Q: What does r2SCAN+rVV10 give for a Cl atom (bonded to Ir of the surface) of reacted TaCl5 (split into Cl4Ta (on Ir and O) and Cl (on Ir)) on Ir(111)-(2×2)-O (θ = 1/4, fcc sites) (0.98 nm⁻² coverage) (remark: other products may be lower)?
A: The r(Cl_ads–Ir_surf) is 2.29 Å and the vertical offset Δz from the highest non-H atom of the pre-adsorption surface is 1.1 Å.